Calculated properties

| Compound | Symmetry | System | Functional | Remark | Surface energy σ [J/m^2] |
|---|---|---|---|---|---|
| RuPtO₄(100) | No. 65 | 9.7 Å film | PBE | - | 1.09 |
| AlN (aluminium nitride) | No. 225 | (001) surface, 10.1 Å film | PBEsol+D3 | doubtful: it includes the strain energy of another functional's geometry | 1.97 |
| WVO₄(010) | No. 65 | 13.7 Å film | PBE | - | 0.69 |
| B₆P (boron subphosphide) | No. 166 | (0001) surface, 7.9 Å film | optB88-vdW | doubtful: it includes the strain energy of another functional's geometry | 3.09 |
| TiSi | Cmmm | (100) surface, 7.2 Å film | PBEsol | - | 1.76 |
| MnRhP₄(110) | No. 10 | 7.3 Å film | LDA | doubtful | 1.71 |
| In₂PSb(112̄0) | No. 156 | 4.4 Å film | PBE+D3 | doubtful: it includes the strain energy of another functional's geometry | 0.42 |
| HfTiS4 | Cmmm | (010) surface, 4.2 Å film | rSCAN | doubtful: it includes the strain energy of another functional's geometry | 0.76 |